According to r2SCAN+D4, a neutral Al vacancy (V$_{Al}$) (site 2 of 2) in triclinic ZnAl$_{2}$Se$_{3}$Te (P1, No. 1) (35-atom supercell, elemental reference states) (remark: doubtful: it includes the strain energy of another functional's geometry) has a formation enthalpy of 4.70 eV.
According to DFT (r2SCAN), a neutral Pt antisite on the Ag site (Pt$_{Ag}$) (site 5 of 7) in orthorhombic PtPdAg$_{14}$ (Amm2, No. 38) (32-atom supercell, elemental reference states) has a formation enthalpy of -0.02 eV.
At the hybrid DFT (HSE06) level, a neutral Na antisite on the Ag site (Na$_{Ag}$) in tetragonal Na$_{2}$AgPO$_{4}$ (I$\bar{4}$2m, No. 121) (32-atom supercell, elemental reference states) (remark: doubtful: it includes the strain energy of another functional's geometry) shows a formation enthalpy of -2.80 eV.
According to r2SCAN+rVV10, a neutral Mo antisite on the vanadium site (Mo$_{V}$) in tetragonal V$_{2}$MoFe (P4/mmm, No. 123) (32-atom supercell, elemental reference states) has a formation enthalpy of 0.82 eV.
According to DFT (r2SCAN), a neutral Ga-on-Zn antisite (site 3 of 3) in La2Zn4GaAl3 (P-4m2) (30-atom cell, from the pure elements) has a formation enthalpy of -0.22 eV.
At the vdW-DF-cx level, a neutral Se vacancy (site 3 of 3) in Zn7SSe6 (Imm2) (28-atom cell, from the pure elements) (remark: doubtful: it includes the strain energy of another functional's geometry) shows a formation enthalpy of 3.37 eV.
According to r2SCAN+D4, a neutral Mg self-interstitial (Mg$_{i}$) in orthorhombic Mg$_{2}$ZnO$_{3}$ (Ama2, No. 40) (24-atom supercell, elemental reference states) (remark: doubtful: it includes the strain energy of another functional's geometry) has a formation enthalpy of -1.16 eV.
According to TM, a neutral In vacancy (V$_{In}$) (site 2 of 2) in rhombohedral ordered In$_{0.6}$Al$_{0.4}$N (R$\bar{3}$m, No. 166) (40-atom supercell, elemental reference states) (remark: doubtful: it includes the strain energy of another functional's geometry) has a formation enthalpy of 4.22 eV.
At the DFT (r2SCAN) level, a neutral Zn vacancy (V$_{Zn}$) in tetragonal BaMgPt$_{2}$Zn (I$\bar{4}$m2, No. 119) (25-atom supercell, elemental reference states) shows a formation enthalpy of 1.50 eV.
At the DFT (r2SCAN) level, a neutral Rh vacancy (V$_{Rh}$) (site 1 of 3) in tetragonal La$_{2}$Rh$_{4}$AgAs$_{3}$ (P$\bar{4}$m2, No. 115) (30-atom supercell, elemental reference states) shows a formation enthalpy of 1.27 eV.
At the r2SCAN-L level, a neutral Pd vacancy (V$_{Pd}$) in orthorhombic WPd$_{2}$ (Immm, No. 71) (27-atom cell, Pd-rich growth conditions) (remark: doubtful: it includes the strain energy of another functional's geometry) shows a formation enthalpy of 2.26 eV.
At the hybrid DFT (HSE06) level, a neutral S vacancy (V$_{S}$) (site 2 of 3) in orthorhombic ordered W$_{0.25}$Mo$_{0.75}$S$_{1.5}$Se$_{0.5}$ (Imm2, No. 44) (24-atom supercell, elemental reference states) (remark: doubtful: it includes the strain energy of another functional's geometry) shows a formation enthalpy of 3.08 eV.